Calculated properties

According to DFT-r2SCAN, the (10-10) surface plane of Hf2SnP in No. 194 has a work function of 3.72 eV.

According to DFT-r2SCAN, the (111) surface plane of A15 Ta3Sb has a work function of 3.91 eV.